Ge, substitutional platinum atom, at the measured lattice, charge +1, spin 1/2, about C3v symmetry, nucleus: Ge with 4 Ge at 2.45 Å, 6.14 Å from the atom with the most spin, mean of 3 alike
functional: r2SCAN on HSE06 geometries
remark: sensitive to the k-mesh; rough, as it's sensitive to the k-mesh; the isotropic part lacks core polarization
isotropic ⁷³Ge hyperfine constant: -16.9 MHz
b(⁷³Ge) (hyperfine tensor with A∥ = a + 2b): -1.32 MHz